{"formula": "Hf3MoN4", "sg": "C2/m", "xc": "PBEsol", "average volume per atom [Å^3/atom]": 11}